Calculated properties

Task: estimate the HSE06 result for Ga4V2O9 (space group P-3c1).
Answer: computed band gap E_g 2.50 eV

Q: What does r2SCAN give for Ta2Nb3W (space group Cmmm)?
A: The computed band gap E_g is 0.00 eV.

Task: estimate the HSE06 result for TlUO2(HSeO3)(SeO3) (space group P21/c).
Answer: computed band gap E_g 3.86 eV

Q: What does HSE06 give for Cs2UO2F4 (space group C2/m)?
A: The computed band gap E_g is 5.00 eV.

Task: estimate the HSE06 result for Rb3Ho3ThTe8 (space group R-3m) (remark: 4f levels left out).
Answer: computed band gap E_g 1.90 eV

Q: What does HSE06 give for Nb3W(PO4)6 (space group R3)?
A: The computed band gap E_g is 0.73 eV.

Task: estimate the HSE06 result for Ca2PtGaO6 (space group P21/c).
Answer: computed band gap E_g 0.00 eV

Task: estimate the r2SCAN+rVV10 result for Ba3Au4Sb4 (space group C2/m).
Answer: computed band gap E_g 0.00 eV

Task: estimate the HSE06 result for Y(CO3)2 (space group I-42d).
Answer: computed band gap E_g 0.00 eV

Task: estimate the r2SCAN+U result for ZnVP2O7 (space group P2_1/c).
Answer: computed band gap E_g 2.36 eV

Q: What does HSE06 give for Ba2CaUO6 (space group C2/m)?
A: The computed band gap E_g is 4.12 eV.

Q: What does r2SCAN give for NbZnGa (space group P4/nmm)?
A: The computed band gap E_g is 0.00 eV.

Task: estimate the HSE06 result for Hg2(H4TeO6)(H6TeO6)·2H2O (space group P-1).
Answer: computed band gap E_g 4.27 eV

Task: estimate the HSE06 result for NaCe3Br8 (space group R-3m).
Answer: computed band gap E_g 0.00 eV

Task: estimate the r2SCAN result for CaTa2Ir2 (space group I4/mmm).
Answer: computed band gap E_g 0.00 eV

Task: estimate the HSE06 result for C18H10Cl2O2 (space group P-1).
Answer: computed band gap E_g 2.91 eV

Task: estimate the HSE06 result for CaNi2(PO4)2 (space group C2/c).
Answer: computed band gap E_g 4.52 eV

Task: estimate the r2SCAN result for Rh3AuB (space group R-3m).
Answer: computed band gap E_g 0.00 eV

Task: estimate the HSE06 result for C5H9N9O2S (space group P-1).
Answer: computed band gap E_g 3.69 eV

Q: What does HSE06 give for SrCu2BS4 (space group I-42m)?
A: The computed band gap E_g is 0.00 eV.

Task: estimate the HSE06 result for Na3TiF7 (space group Cm).
Answer: computed band gap E_g 6.20 eV

Task: estimate the HSE06 result for Ti3Ru4Sn (space group Pmmm).
Answer: computed band gap E_g 0.00 eV

Q: What does HSE06 give for trilithium niobate (space group C2/m)?
A: The computed band gap E_g is 3.85 eV.

Task: estimate the HSE06 result for SrCaMg2Sn2 (space group P3m1).
Answer: computed band gap E_g 0.00 eV

Task: estimate the HSE06 result for Pd6BiSb (space group Pmma).
Answer: computed band gap E_g 0.00 eV

Q: What does HSE06 give for C11H11NO4S (space group P-1)?
A: The computed band gap E_g is 3.27 eV.

Task: estimate the GW (G₀W₀@r2SCAN) result for scandium orthotantalate (space group Pnc2).
Answer: computed band gap E_g 5.71 eV

Task: estimate the HSE06 result for Cs4In3PuBr12 (space group Im-3m).
Answer: computed band gap E_g 0.00 eV

Task: estimate the HSE06 result for Ra2La2Cu2Ti2O11 (space group P4/mmm).
Answer: computed band gap E_g 2.56 eV

Task: estimate the r2SCAN+rVV10 result for C12H14Cl2O5S (space group P-1).
Answer: computed band gap E_g 2.32 eV

Task: estimate the HSE06 result for Cs3SbO3 (space group P213).
Answer: computed band gap E_g 4.25 eV

Task: estimate the HSE06 result for Na2SrVO(PO4)2 (space group Pnma).
Answer: computed band gap E_g 4.04 eV